Simulation summary

According to ωB97M-V//ωB97X-D3(BJ), gaseous TaI3 (name: tantalum triiodide) (remark: a ground state's spin is unsure) has a tantalum 5d content of the orbital vacated by vertical electron removal of 73 %, an iodine 5p content of the orbital vacated by vertical electron removal of 24 % and an RMS radius of the orbital vacated by vertical ionization of 1.8 Å.